orthorhombic NiRu3MoSi7 [Pmm2] / GGA-PBEsol / N(E) within ~0.4 eV of E_F: 0.458 states/eV per atom
HfTi2Si3 [P-1] / LDA / N(E) within ~0.4 eV of E_F: 0.437 states/eV per atom
rhombohedral CoMoV3Ti3 [R-3] / GGA-PBEsol / N(E) within ~0.4 eV of E_F: 1.207 states/eV per atom
rhombohedral Sn5Mg2S5Se2 [R3m], in the Mg2Pb5S5Se2 lattice / BEEF-vdW / N(E) within ~0.4 eV of E_F: 0.047 states/eV per atom
Fe6Mg2SnPb3 [Imm2], at 9 GPa / GGA-PBEsol / N(E) within ~0.4 eV of E_F: 0.706 states/eV per atom / spin polarisation near the Fermi level: -41.48 % / maximum spin magnetic moment on a single atom: 1.873 μB
Mn5Si3 [P63/mcm], -1% biaxial strain in the (0001) plane / r²SCAN (remark: doubtful: the average over energy may be far from the value at the Fermi level itself, and can even change the other way) / N(E) within ~0.4 eV of E_F: 0.932 states/eV per atom
tetragonal Al8Ru2Ni3Rh3 [P4/mmm], P4/mmm chemical order, 50% hetero-pairs / r²SCAN / N(E) within ~0.4 eV of E_F: 0.327 states/eV per atom
trigonal ordered MoSnS3.5Se0.5 [P3m1], at 1 GPa / rVV10 (remark: doubtful: the average over energy may be far from the value at the Fermi level itself, and can even change the other way) / N(E) within ~0.4 eV of E_F: 0.395 states/eV per atom
orthorhombic NiNbSi [Pnma] / vdW-DF-cx / N(E) within ~0.4 eV of E_F: 0.622 states/eV per atom
In4Al3N6Sb [R3m] / SOGGA (remark: doubtful) / N(E) within ~0.4 eV of E_F: 0.117 states/eV per atom
trigonal ordered Hf0.8Zr0.2Se1.6Te0.4 [P3m1], at 8 GPa / LDA / N(E) within ~0.4 eV of E_F: 0.216 states/eV per atom
FeNbF6 [Fm-3m], spins alternating (111) planes / vdW-DF2 / N(E) within ~0.4 eV of E_F: 0.790 states/eV per atom / maximum spin magnetic moment on a single atom: 3.516 μB
PdPt3Ge8 [Pm-3m] / AM05 / N(E) within ~0.4 eV of E_F: 0.467 states/eV per atom
hexagonal Cr2CN [P-6m2] / LDA / N(E) within ~0.4 eV of E_F: 0.519 states/eV per atom
monoclinic Pd10VTa [C2/m] / r²SCAN / N(E) within ~0.4 eV of E_F: 0.723 states/eV per atom / spin polarisation near the Fermi level: 22.43 % / maximum spin magnetic moment on a single atom: 1.745 μB
cubic Rh2CuTe4 [Fd-3m] / r²SCAN / N(E) within ~0.4 eV of E_F: 0.364 states/eV per atom